Computed values

Formula, System, Theory, Remark, Result
amorphous-phase InGaZnO4, "O atom (bonded to 1 In and 2 Ga; 3.75 Å from the defect) at an O vacancy with one H 3.5 Å away (charge -1; as H on metal; the missing O was bonded to 3 In and 1 Ga; the metals nearest to the vacant site are In at 1.6 Å, In at 1.8 Å, In at 2.2 Å, Zn at 3.5 Å and Ga at 3.6 Å)", r²SCAN, "such values missed their lab check; a learned potential made the glass; metals trap two of the electrons, and in HSE06 such forms are almost never as stable as charge +1", electric quadrupole coupling constant C_Q of the O-17 nucleus 5.50 MHz; asymmetry ηQ of the quadrupole coupling tensor 0.08
amorphous Ga-Zn oxide (Ga:Zn = 5:1), "O atom (bonded to 3 Ga; 3.85 Å from the defect) at interstitial H (charge +1; as a hydroxyl; nearest metals Ga at 2.4 Å, Zn at 2.6 Å, Ga at 2.6 Å, Zn at 3.1 Å and Ga at 3.1 Å)", LAK on r2SCAN geometries, such values missed their lab check; a learned potential made the glass; includes a lasting rearrangement of the glass, electric quadrupole coupling constant C_Q of the O-17 nucleus 4.87 MHz
amorphous Ga-Zn-O with Ga:Zn = 1:2, "O atom (bonded to 1 Ga and 2 Zn at 1.78 to 1.96 Å), defect-free quenched configuration #5", r2SCAN with semicore states, "such values missed their lab check; a learned potential made the glass; the sign means little, as η is near 1", electric quadrupole coupling constant C_Q of the O-17 nucleus -4.52 MHz
amorphous In-Ga-O with In:Ga = 2:1, "O atom (bonded to 2 In and 1 Ga; 3.46 Å from the defect) at an O vacancy with one H 2.8 Å away (charge -1; as H on metal; the missing O was bonded to 2 In and 2 Ga; the metals nearest to the vacant site are In at 1.8 Å, Ga at 1.9 Å, In at 2.2 Å, Ga at 2.5 Å and Ga at 3.6 Å)", LAK on r2SCAN geometries, "such values missed their lab check; a learned potential made the glass; metals trap two of the electrons, and in HSE06 such forms are almost never as stable as charge +1; includes a lasting rearrangement of the glass", electric quadrupole coupling constant C_Q of the O-17 nucleus 5.35 MHz
amorphous In-Zn-O with In:Zn = 5:1, "O atom (bonded to 3 In and 1 Zn; 2.40 Å from the defect) at interstitial H (charge +1; as a hydroxyl; nearest metals Zn at 2.3 Å, Zn at 2.3 Å, In at 2.5 Å, In at 2.6 Å and In at 2.7 Å)", HSE06 on r2SCAN geometries, such values missed their lab check; a learned potential made the glass, electric quadrupole coupling constant C_Q of the O-17 nucleus 1.19 MHz
amorphous Ga-Zn-O with Ga:Zn = 2:1, "O atom (bonded to 2 Ga and 1 Zn; 3.16 Å from the defect) at an O vacancy (charge 0; the missing O was bonded to 2 Ga and 1 Zn; nearest metals Zn at 1.6 Å, Ga at 1.7 Å, Ga at 2.4 Å, Ga at 3.1 Å and Ga at 3.2 Å)", HSE06 on r2SCAN geometries, such values missed their lab check; a learned potential made the glass, electric quadrupole coupling constant C_Q of the O-17 nucleus 5.29 MHz
"amorphous mixed oxide of indium, gallium and zinc in the atomic proportions 3:2:1", "O atom (bonded to 2 In and 1 Ga; 3.63 Å from the defect) at an O vacancy (charge +2; the missing O was bonded to 4 In; nearest metals In at 2.2 Å, In at 2.4 Å, In at 2.5 Å, In at 2.5 Å and In at 3.0 Å)", HSE06 on r2SCAN geometries, "such values missed their lab check; a learned potential made the glass; the sign means little, as η is near 1", electric quadrupole coupling constant C_Q of the O-17 nucleus 5.62 MHz
amorphous In-Ga-O with In:Ga = 1:1, "O atom (neighbours In at 2.06 Å (which has 5 O), In at 2.10 Å (5 O), In at 2.17 Å (5 O); 2.94 Å from the defect) at interstitial H (charge -1; as H on metal; nearest metals In at 1.8 Å, In at 2.0 Å, Ga at 3.1 Å, Ga at 3.5 Å and Ga at 3.7 Å)", r²SCAN, such values missed their lab check; a learned potential made the glass; usually not the lowest form at this charge, electric quadrupole coupling constant C_Q of the O-17 nucleus 3.77 MHz; asymmetry ηQ of the quadrupole coupling tensor 0.62
amorphous In2O3, "O atom (bonded to 4 In at 2.08 to 2.28 Å) (the higher in coupling of 2 such), defect-free, quenched sample 7", r2SCAN with semicore states, such values missed their lab check; a learned potential made the glass, electric quadrupole coupling constant C_Q of the O-17 nucleus -2.09 MHz
amorphous-phase Ga2O3, "O atom (bonded to 3 Ga; 2.69 Å from the defect) at an O vacancy holding two H (charge 0; as two H on metals; the missing O was bonded to 3 Ga; nearest metals Ga at 1.6 Å, Ga at 2.0 Å, Ga at 2.1 Å, Ga at 3.0 Å and Ga at 3.6 Å)", HSE06 on r2SCAN geometries, such values missed their lab check; a learned potential made the glass, electric quadrupole coupling constant C_Q of the O-17 nucleus 4.90 MHz
"amorphous mixed oxide of indium, gallium and zinc in the atomic proportions 1:4:1", "O atom (bonded to 2 In, 1 Ga and 1 Zn; 2.73 Å from the defect) at an O vacancy holding one H (charge -1; as H on metal; the missing O was bonded to 1 In, 2 Ga and 1 Zn; nearest metals Zn at 2.1 Å, In at 2.2 Å, Ga at 2.2 Å, Ga at 2.8 Å and Zn at 3.1 Å)", r²SCAN, "such values missed their lab check; a learned potential made the glass; it may ionize in a larger cell; metals trap two of the electrons, and in HSE06 such forms are almost never as stable as charge +1", electric quadrupole coupling constant C_Q of the O-17 nucleus -2.00 MHz; asymmetry ηQ of the quadrupole coupling tensor 0.68
amorphous Ga-Zn oxide (Ga:Zn = 1:5), "O atom (bonded to 4 Zn; 3.07 Å from the defect) at interstitial H (charge -1; as H on metal; nearest metals Zn at 1.7 Å, Zn at 1.8 Å, Zn at 2.8 Å, Zn at 3.3 Å and Zn at 3.4 Å)", HSE06 on r2SCAN geometries, such values missed their lab check; a learned potential made the glass; usually not the lowest form at this charge, electric quadrupole coupling constant C_Q of the O-17 nucleus 2.52 MHz
"amorphous mixed oxide of indium, gallium and zinc in the atomic proportions 3:1:1", "O atom (bonded to 3 In; 2.52 Å from the defect) at an O vacancy with one H 2.8 Å away (charge -1; as H on metal; the missing O was bonded to 3 In and 1 Ga; the metals nearest to the vacant site are Ga at 1.4 Å, In at 2.0 Å, In at 2.5 Å, In at 3.6 Å and Ga at 3.9 Å)", r²SCAN, "such values missed their lab check; a learned potential made the glass; metals trap two of the electrons, and in HSE06 such forms are almost never as stable as charge +1", electric quadrupole coupling constant C_Q of the O-17 nucleus 4.59 MHz; asymmetry ηQ of the quadrupole coupling tensor 0.66
"amorphous mixed oxide of indium, gallium and zinc in the atomic proportions 4:1:1", "O atom (bonded to 1 In, 1 Ga and 1 Zn; 3.32 Å from the defect) at an O vacancy holding one H (charge +1; as H on metal; the missing O was bonded to 2 In and 1 Ga; nearest metals Ga at 1.7 Å, In at 2.4 Å, In at 2.6 Å, In at 3.3 Å and In at 3.6 Å)", HSE06 on r2SCAN geometries, such values missed their lab check; a learned potential made the glass, electric quadrupole coupling constant C_Q of the O-17 nucleus 5.20 MHz
amorphous In-Zn oxide (In:Zn = 1:5), "O atom (bonded to 1 In and 3 Zn; 3.28 Å from the defect) at an O vacancy holding one H (charge -1; as H on metal; the missing O was bonded to 1 In and 3 Zn; nearest metals Zn at 1.7 Å, Zn at 1.9 Å, In at 2.1 Å, Zn at 2.6 Å and Zn at 2.9 Å)", LAK on r2SCAN geometries, "such values missed their lab check; a learned potential made the glass; it may ionize in a larger cell; metals trap two of the electrons, and in HSE06 such forms are almost never as stable as charge +1", electric quadrupole coupling constant C_Q of the O-17 nucleus -2.09 MHz
amorphous In-Ga-O with In:Ga = 1:2, "O atom (bonded to 1 In and 2 Ga at 1.89 to 2.02 Å), defect-free quenched configuration #7", r2SCAN with semicore states, such values missed their lab check; a learned potential made the glass, electric quadrupole coupling constant C_Q of the O-17 nucleus 4.23 MHz
"amorphous mixed oxide of indium, gallium and zinc in the atomic proportions 2:1:2", "O atom (bonded to 3 In and 1 Zn; 2.56 Å from the defect) at interstitial H (charge -1; as H on metal; nearest metals Zn at 1.6 Å, In at 2.1 Å, In at 2.6 Å, In at 3.0 Å and In at 3.4 Å)", HSE06 on r2SCAN geometries, such values missed their lab check; a learned potential made the glass; usually not the lowest form at this charge, electric quadrupole coupling constant C_Q of the O-17 nucleus -3.21 MHz
amorphous Ga-Zn-O with Ga:Zn = 1:1, "O atom (of a hydroxyl; neighbours Ga at 1.87 Å (which has 4 O), Zn at 2.04 Å (4 O); H at 0.967 Å; 0.97 Å from the defect) at an O vacancy holding two H (charge +2; as one H on metal and a hydroxyl; the missing O was bonded to 2 Ga and 1 Zn; nearest metals Zn at 1.7 Å, Ga at 1.8 Å, Ga at 3.0 Å, Ga at 3.1 Å and Ga at 3.6 Å)", LAK on r2SCAN geometries, "such values missed their lab check; a learned potential made the glass; includes a lasting rearrangement of the glass; the sign means little, as η is near 1", electric quadrupole coupling constant C_Q of the O-17 nucleus 6.93 MHz; asymmetry ηQ of the quadrupole coupling tensor 0.95
amorphous In-Zn-O with In:Zn = 1:2, "O atom (bonded to 1 In and 3 Zn at 1.96 to 2.06 Å), defect-free quenched configuration #4", LAK on r2SCAN geometries, "such values missed their lab check; a learned potential made the glass; the sign means little, as η is near 1", electric quadrupole coupling constant C_Q of the O-17 nucleus -2.03 MHz
amorphous In-Ga-Zn oxide (In:Ga:Zn = 5:1:6), "O atom (bonded to 2 In and 1 Ga; 2.95 Å from the defect) at an O vacancy with one H 2.7 Å away (charge -1; as H on metal; the missing O was bonded to 2 In and 2 Zn; the metals nearest to the vacant site are In at 1.7 Å, Zn at 1.9 Å, In at 2.0 Å, Zn at 2.7 Å and Ga at 3.6 Å)", r²SCAN, "such values missed their lab check; a learned potential made the glass; it may ionize in a larger cell; metals trap two of the electrons, and in HSE06 such forms are almost never as stable as charge +1", electric quadrupole coupling constant C_Q of the O-17 nucleus 5.12 MHz; asymmetry ηQ of the quadrupole coupling tensor 0.34
amorphous In-Ga-Zn oxide (In:Ga:Zn = 1:2:1), "O atom (bonded to 1 In, 2 Ga and 1 Zn at 1.90 to 2.39 Å), defect-free, quenched sample 6", LAK on r2SCAN geometries, such values missed their lab check; a learned potential made the glass, electric quadrupole coupling constant C_Q of the O-17 nucleus 2.30 MHz
amorphous In-Zn-O with In:Zn = 1:1, "O atom (bonded to 4 Zn; 3.41 Å from the defect) at interstitial H (charge +1; as a hydroxyl; nearest metals Zn at 2.3 Å, Zn at 2.3 Å, Zn at 2.6 Å, Zn at 2.9 Å and In at 3.0 Å)", LAK on r2SCAN geometries, such values missed their lab check; a learned potential made the glass, electric quadrupole coupling constant C_Q of the O-17 nucleus 1.83 MHz
"amorphous mixed oxide of indium, gallium and zinc in the atomic proportions 2:3:1", "O atom (bonded to 1 In and 2 Ga; 3.87 Å from the defect) at interstitial H (charge -1; as H on metal; nearest metals In at 1.9 Å, In at 1.9 Å, In at 2.8 Å, Ga at 3.0 Å and Ga at 3.1 Å)", HSE06 on r2SCAN geometries, "such values missed their lab check; a learned potential made the glass; usually not the lowest form at this charge; includes a lasting rearrangement of the glass; the sign means little, as η is near 1", electric quadrupole coupling constant C_Q of the O-17 nucleus 3.11 MHz
"amorphous mixed oxide of indium, gallium and zinc in the atomic proportions 5:1:3", "O atom (bonded to 2 In, 1 Ga and 1 Zn; 3.40 Å from the defect) at interstitial H (charge +1; as a hydroxyl; nearest metals Zn at 2.4 Å, Zn at 2.5 Å, Zn at 2.5 Å, In at 2.6 Å and In at 2.7 Å)", LAK on r2SCAN geometries, such values missed their lab check; a learned potential made the glass; the structure isn't a minimum in HSE06; includes a lasting rearrangement of the glass, electric quadrupole coupling constant C_Q of the O-17 nucleus 2.60 MHz
amorphous In-Ga-O with In:Ga = 1:5, "O atom (bonded to 2 In and 1 Ga; 3.21 Å from the defect) at interstitial H (charge +1; as a hydroxyl; nearest metals Ga at 2.5 Å, In at 2.6 Å, Ga at 2.6 Å, In at 2.6 Å and Ga at 2.7 Å)", LAK on r2SCAN geometries, such values missed their lab check; a learned potential made the glass, electric quadrupole coupling constant C_Q of the O-17 nucleus 5.22 MHz
amorphous In-Ga-Zn oxide (In:Ga:Zn = 1:3:6), "O atom (bonded to 1 Ga and 3 Zn; 2.81 Å from the defect) at an O vacancy with one H 2.9 Å away (charge -1; as H on metal; the missing O was bonded to 1 Ga and 3 Zn; the metals nearest to the vacant site are Zn at 1.7 Å, Ga at 1.7 Å, Zn at 1.7 Å, Zn at 2.6 Å and Zn at 2.9 Å)", r²SCAN, "such values missed their lab check; a learned potential made the glass; metals trap two of the electrons, and in HSE06 such forms are almost never as stable as charge +1", electric quadrupole coupling constant C_Q of the O-17 nucleus 2.33 MHz; asymmetry ηQ of the quadrupole coupling tensor 0.60
amorphous In-Zn-O with In:Zn = 2:1, "O atom (bonded to 3 In and 1 Zn at 2.07 to 2.15 Å), defect-free quenched configuration #4", LAK on r2SCAN geometries, "such values missed their lab check; a learned potential made the glass; the sign means little, as η is near 1", electric quadrupole coupling constant C_Q of the O-17 nucleus 0.53 MHz
"amorphous mixed oxide of indium, gallium and zinc in the atomic proportions 1:1:2", "O atom (bonded to 2 Ga and 1 Zn; 2.91 Å from the defect) at an O vacancy holding one H (charge -1; as H on metal; the missing O was bonded to 2 Ga and 1 Zn; nearest metals Ga at 1.5 Å, Ga at 1.7 Å, Zn at 2.1 Å, Zn at 3.2 Å and Zn at 3.4 Å)", r²SCAN, "such values missed their lab check; a learned potential made the glass; metals trap two of the electrons, and in HSE06 such forms are almost never as stable as charge +1", electric quadrupole coupling constant C_Q of the O-17 nucleus 5.16 MHz; asymmetry ηQ of the quadrupole coupling tensor 0.51
amorphous In-Ga-O with In:Ga = 3:1, "O atom (bonded to 2 In and 1 Ga; 4.00 Å from the defect) at an O vacancy (charge +2; the missing O was bonded to 2 In and 1 Ga; nearest metals In at 2.3 Å, Ga at 2.3 Å, In at 2.4 Å, Ga at 3.2 Å and In at 3.4 Å)", r²SCAN, such values missed their lab check; a learned potential made the glass; includes a lasting rearrangement of the glass, electric quadrupole coupling constant C_Q of the O-17 nucleus 5.27 MHz; asymmetry ηQ of the quadrupole coupling tensor 0.40
"amorphous mixed oxide of indium, gallium and zinc in the atomic proportions 1:1:4", "O atom (bonded to 1 In, 1 Ga and 2 Zn; 3.58 Å from the defect) at an O vacancy (charge +2; the missing O was bonded to 1 Ga and 2 Zn; nearest metals Zn at 2.1 Å, Zn at 2.3 Å, Ga at 2.9 Å, Zn at 3.1 Å and Zn at 3.2 Å)", r²SCAN, such values missed their lab check; a learned potential made the glass, electric quadrupole coupling constant C_Q of the O-17 nucleus 3.07 MHz; asymmetry ηQ of the quadrupole coupling tensor 0.24